Simulation summary

Formula  System  Functional  r_max(Ru–C), adsorbate-internal bonds [Å]  Largest C-C bond length inside the adsorbate [Å]
Ru(C6H6)(chd) adsorbed on Al-terminated RuAl(100)  chd: 1,3-cyclohexadiene  rev-vdW-DF2  2.26  1.54